Simulation summary

PBE0 run on InAsO₃ (Pnma, no. 62) finished: formation energy = -1.37 eV atom⁻¹
HSE06 with spin-orbit coupling where it matters, at 300 K run on In3AsP2 (Imm2), carriers: holes finished: density of states effective mass of holes calculated with the HSE06 hybrid functional = 0.52 mₑ